Simulation summary

Task: estimate the WC result for LaInF6 (Fm-3m) (+2% biaxial strain in the (001) plane, other dimensions held).
Answer: calculated band gap 5.9 eV

Q: What does optB86b-vdW give for WNbMo₄ (P3̄m1, No. 164)?
A: The calculated band gap is 0.0 eV.

Q: What does B1WC give for ordered Sc₀.₂₅Ga₀.₂₅Al₀.₅N (Cmmm, No. 65) (-1.5% uniaxial strain along [100])?
A: The calculated band gap is 3.4 eV.

Q: What does r2SCAN give for TiWS₂Te₂ (P6̄m2, No. 187)?
A: The calculated band gap is 0.0 eV.

Q: What does HSE06 give for Zr₂HfS₂Se₄ (P3m1, No. 156)?
A: The calculated band gap is 1.0 eV.

Q: What does PBEsol+SOC give for Mg₃Cu₂In (P4/mmm, No. 123) (+0.75% biaxial strain in the (001) plane)?
A: The calculated band gap is 0.0 eV.

Task: estimate the r2SCAN+D4 result for Ga2AlBP4 (Amm2) (-4.5% uniaxial strain along [010], other dimensions held).
Answer: calculated band gap 0.9 eV

Q: What does HSE06 give for MgTl₂SiTe₄ (I4̄2m, No. 121)?
A: The calculated band gap is 1.1 eV.

Task: estimate the TM result for AuSn (P6/mmm, No. 191) (on the lattice of CuSn).
Answer: calculated band gap 0.0 eV
In the lab, unstrained AuSn (B8_1, P63/mmc) shows a band gap of 0 eV (a metal, no gap).

Task: estimate the PBEsol result for RbLi2CuS2 (I4/mmm).
Answer: calculated band gap 2.6 eV

Task: estimate the HISS result for Mo3Ge (P4/mmm).
Answer: calculated band gap 0.0 eV
Experiment gives Mo3Ge (A15, Pm-3n) a band gap of 0 eV (a metal, no gap).

Task: estimate the GW (G₀W₀@r2SCAN) result for B₇P₂As₃Sb₂ (R3m, No. 160).
Answer: calculated band gap 1.0 eV